Calculated properties

| compound | symmetry | functional | remark | mean atomic volume [A^3/atom] |
|---|---|---|---|---|
| HfNb₂MoO₆ | R3, No. 146 | PET-OMat-S (machine-learned potential) | doubtful: it relaxed to a cell whose proportions differ from the given one's by over 8% | 12.4 |